First-principles data

The initial uptake of MoO2Br2 after the inhibitor bis(dimethylamino)dimethylsilane (100 Pa; a full layer wherever it stays) on bare TiN(100) versus amorphous SiO$_2$ with 4.1 OH per nm² (precursor at 10 Pa) was studied in transition-state theory on r2SCAN+rVV10 (no better than guessing on published processes) (remark: this method missed its lab check on sticking probabilities; first steps on ideal surfaces, not a film's selectivity; one patch of a glass that a learned potential made; the slab has a lower form; this approach missed its lab check on selectivity), where its log10 of the uptake rate on TiN(100) over that on SiO2 (250 °C) equals 4.5.